First-principles data

Calculations on BaZnBiSb (barium zinc bismuth antimonide) in I4/mmm with r2SCAN+SOC yield an electronic density of states near the Fermi level (within about 0.2 eV) of 0.202 states/eV per atom.
Calculations on MgCd2Y3Au2Ag in Amm2 (Amm2 chemical order, 33% hetero-pairs) with HISS (remark: doubtful: it includes the strain energy of another functional's geometry) yield an E_rel (reference: Amm2 ordering, 67% unlike pairs) of 5.541 meV/atom.
Calculations on ordered WSe0.25Te1.75 in Pm (uniaxial strain ∥ [100]: +0.8%) with HSE06@PBE yield a computed minimum direct energy gap of 1.186 eV.
Calculations on SrPbSi (strontium lead silicide) in Pnma with MACE-MPA-0 (machine-learned potential) yield a formation enthalpy of -0.21 eV per atom.
Calculations on Al2TiO5 (aluminum titanium oxide) in Pnnm (external pressure of 10 GPa) with r²SCAN yield an atomic volume of 11.0 A^3/atom.
With r²SCAN, we obtain for Sr3Zn3SeTeS4 in C2 a computed Eg of 1.67 eV.
Calculations on Cs2CdPH in P21/m with r²SCAN yield an energy at which optical absorption first reaches 10 per micrometre of 2.118 eV, a reflectance (589 nm) of 26.68 %, a real refractive index (589 nm) of 3.066, a 589 nm extinction coefficient of 0.441, a real refractive index (193 nm) of 1.230 and a 193 nm extinction coefficient of 1.334.
With r²SCAN, we obtain for Nb3Ru3Ge2Si in P31m an electronic density of states near the Fermi level (within about 0.2 eV) of 0.575 states/eV per atom.
With PET-MAD-S 1.6 (machine-learned potential), we obtain for Pb3ZnS2Se2 in R3m an atomic volume of 25.7 A^3/atom.
With HSE, we obtain for CrN (chromium nitride) in I4/mmm (remark: doubtful) a computed Eg of 1.08 eV.
With HSE, we obtain for Li7Mn5O12 (lithium manganese oxide) in P2/m (-3% biaxial strain parallel to (100), zero out-of-plane strain) an electronic density of states near the Fermi level (within about 0.4 eV) of 0.069 states/eV per atom, a spin polarization around the Fermi energy of -100 % and a largest on-site spin moment of 2.241 Bohr magnetons.
Calculations on the Nb-Mn-Co compound Nb5Mn4Co in P4/mmm with PET-OMat-S (machine-learned potential) (remark: without LO-TO splitting) yield a highest optical phonon frequency at Γ of 278 cm⁻¹.
With GGA-PBEsol, we obtain for ordered Mg1.5Cd0.5Hf2Pt3 in Pm an atomic volume of 18.3 A^3/atom.
Calculations on NbAu2 in P6/mmm (+2% biaxial strain in the (0001) plane) with HSE (remark: doubtful) yield a Fermi-surface average of vF of 8.355 10⁵ m/s.
With GGA-PBEsol, we obtain for CeAu2Ga2 in I4/mmm a spin polarization around the Fermi energy of 62.07 %.
With OFR2, we obtain for Ta3Ni in Pm-3n an atomic volume of 16.1 A^3/atom.